Computed values

r2SCAN predicts that Zr2SnSi3 (space group Pmmn) has a shear modulus of 75 GPa and a tensile modulus of 184 GPa.
r²SCAN+rVV10 predicts that KBa2Bi2O7 (space group I4mm, No. 107) has a shear modulus of 51 GPa and a tensile modulus of 131 GPa.